Simulation summary

| Compound | Space group | Functional | Result |
|---|---|---|---|
| CaRhGeSi2 | No. 107 | HSE | enthalpy of formation -0.65 eV atom⁻¹ |
| AgHg2TlSe2S2 | No. 8 | r²SCAN | average Tl-site bond length (4 nearest neighbors) 2.629 Å |
| Rb4HFBr2 | No. 10 | GGA-PBEsol | volume 31.3 Å³/atom |
| Co4CuAgAl2 | Cmmm | r²SCAN | electronic density of states near the Fermi level (within about 0.4 eV) 0.451 states/eV per atom; spin polarization around the Fermi energy -25.56 %; highest zone-center phonon frequency of the computed cell 341.9 cm^-1; maximum local spin moment 1.631 μB |